## amorphous Si44N62H26 (a model of SiN:H at 20 at.% H concentration), reaction Si-H + H2 → Si-H + H2 of one molecule with one Si-H bond, at one 1.49 Å bond picked for a low transition state, with the attacked Si bonded to 1 H and 3 N, and the leaving H to 1 Si, in the product
r²SCAN+rVV10 results
remark: the glass is a bond-switching model
Si···H separation of the attacked centre and the guest molecule's attacking atom: 1.49 Å